Calculated properties

BaSr2LaIn4 (R-3m) by DFT (r2SCAN) → interband contribution to ε_2 at 3 eV 6.2, interband contribution to ε_2 at 5 eV 4.5
La2Ag3Zn4Al (P-4m2) by DFT (r2SCAN) → bare plasma frequency ω_pl 4.26 eV, r.m.s. Fermi speed 4.59 ×10⁵ m/s, interconnect figure of merit ρλ 13.2 ×10⁻¹⁶ Ω m², minimum plasma frequency 3.04 eV, ħω_p (max) 4.76 eV, ρ × λ (best axis) 10.6 ×10⁻¹⁶ Ω m²
tetragonal V₂Co₃Zn (P4/mmm, no. 123) by DFT (r2SCAN) → bulk modulus B_0 190 GPa
orthorhombic Zr₂CuAs (Amm2, no. 38) by DFT (r2SCAN) → reflectivity at 450 nm 48 %, reflectivity at 550 nm 46 %, reflectivity at 633 nm 44 %, reflectivity at 650 nm 44 %